Computed values

Ge$_{5}$Si$_{2}$C (space group P3m1, #156), +1.5% strain along [11-20], no Poisson relaxation / r2SCAN meta-GGA / density of states within about 0.2 eV of the Fermi level: 0.062 states/eV per atom / energy relative to the unstrained cell: 2.192 meV/atom / uniaxial stress, positive in tension: 2.375 GPa
CaPd$_{2}$PSb (space group I4mm, #107) / r2SCAN meta-GGA / density of states within about 0.2 eV of the Fermi level: 0.358 states/eV per atom / Drude plasma energy (mean over directions): 4.817 eV / Drude plasma energy (in the basal plane): 4.401 eV / Drude plasma energy (along c): 5.556 eV / resistivity times mean free path, ρλ (mean over directions): 15.20 10⁻¹⁶ Ω m² / resistivity times mean free path, ρλ (in the basal plane): 17.61 10⁻¹⁶ Ω m²
Sc$_{2}$TiZn$_{6}$ (space group P6/mmm, #191) / MS-PBEl / density of states within about 0.2 eV of the Fermi level: 0.551 states/eV per atom / spin polarisation near the Fermi level: 2.21 % / largest spin moment on one atom: 0.786 μB
tungsten diarsenide (space group C2/m, #12) / WC / density of states within about 0.2 eV of the Fermi level: 0.393 states/eV per atom
TaRh$_{4}$Al$_{5}$ (space group P4/mmm, #123), with the lattice vectors of TaNi$_{4}$Al$_{5}$ / r2SCAN meta-GGA / density of states within about 0.2 eV of the Fermi level: 0.265 states/eV per atom
Nb$_{2}$SnS$_{3}$Se$_{3}$ (space group P3m1, #156) / HSE06+D3(BJ) / density of states within about 0.2 eV of the Fermi level: 0.361 states/eV per atom
V$_{5}$Cr (space group P4/mmm, #123) / DFT (PBEsol) / density of states within about 0.2 eV of the Fermi level: 1.484 states/eV per atom
ErZrTi2P2 (space group I4mm) / HSE12s / density of states within about 0.2 eV of the Fermi level: 1.006 states/eV per atom / spin polarisation near the Fermi level: -69.88 % / largest spin moment on one atom: 2.715 μB